Computed values

rutile O2Ti, substitutional Cu on the Ti site (Cu_Ti), charge -1, spin 1, about D2h symmetry, nucleus: Cu with 6 O at 1.99 Å, part of the defect and with the most spin by HSE06 (remark: transition-metal guests' couplings missed their lab check; the orbital term is left out, and may be large) => anisotropic part (A∥ − A_iso)/2 of the ⁶³Cu hyperfine interaction -19.0 MHz
OZn, complex of substitutional Cu on the Zn site and a vacancy on the Zn sublattice (Cu_Zn–V_Zn), charge +1, spin 2, about C1 symmetry, nucleus: Cu with 4 O at 1.82 to 1.94 Å, part of the defect and with the most spin by DD-PBE0 on HSE06 geometries (remark: transition-metal guests' couplings missed their lab check; the ground state is unsure; sensitive to the k-mesh; the orbital term is left out, and may be large) => anisotropic part (A∥ − A_iso)/2 of the ⁶³Cu hyperfine interaction -18.7 MHz